{"compound": "orthorhombic LuCoC2", "space_group": "Amm2, no. 38", "system": "+0.75% shear, axes [001] and [010]", "method": "DFT (PBEsol)", "remark": "doubtful: the differences between the cells may be largely numerical noise or rounding; without LO-TO splitting", "highest phonon wavenumber at q = 0 (without LO–TO splitting) [cm^-1]": 1325}
{"compound": "OsIn3", "space_group": "P42/mnm", "method": "DFT (PBEsol)", "V/N [Å³/atom]": 22}
{"compound": "Hf3B4", "space_group": "Immm", "method": "r2SCAN+D3(BJ)-ATM", "enthalpy of formation [eV per atom]": -0.9}
{"compound": "tetragonal Rh2NiIn4", "space_group": "I4/mmm, no. 139", "method": "optB86b-vdW", "V/N [Å³/atom]": 18}
{"compound": "monoclinic Ga3AlAsN3", "space_group": "Pm, no. 6", "method": "DFT (PBEsol)", "remark": "without LO-TO splitting", "highest phonon wavenumber at q = 0 (without LO–TO splitting) [cm^-1]": 595}
{"compound": "cubic BaSrTlTaO6", "space_group": "F-43m, no. 216", "method": "hybrid DFT (HSE06)", "computed bandgap [eV]": 4.3}
{"compound": "tetragonal Ba2MgS2Br2", "space_group": "I4/mmm, no. 139", "system": "-2% (100) biaxial strain", "method": "PET-OMat-S (machine-learned potential)", "energy relative to the unstrained structure [meV/atom]": 5.563, "avg. in-plane stress (+ = tension) [GPa]": -1.543}
{"compound": "monoclinic ordered Sc0.4In0.4Al0.2N", "space_group": "C2/m, no. 12", "method": "hybrid DFT (HSE06)", "computed bandgap [eV]": 2.7}
{"compound": "hexagonal titanium(II) sulfide (TiS)", "space_group": "P6_3/mmc, no. 194", "method": "PET-OMat-S (machine-learned potential)", "lowest optical phonon frequency at Γ (imaginary shown as negative) [cm^-1]": 225.5}
{"compound": "cubic ScZr3C", "space_group": "Pm-3m, no. 221", "method": "MACE-MPA-0 (machine-learned potential)", "isotropic aggregate VP [km/s]": 5.691, "polycrystalline shear wave velocity [km/s]": 3.104, "Debye temperature (elastic) [K]": 381.5}
{"compound": "hexagonal LaPd3Au2", "space_group": "P6/mmm, no. 191", "method": "OFR2", "average DOS within approximately ±0.4 eV of the Fermi level [states/eV per atom]": 0.440}
{"compound": "Ba4CoCuO6", "space_group": "C2/m", "method": "hybrid DFT (HSE06)", "V/N [Å³/atom]": 17}